{"formula": "Na2CeMgSe4", "sg": "P2/m", "xc": "r2SCAN+rVV10", "calculated electronic band gap [eV]": 1.05}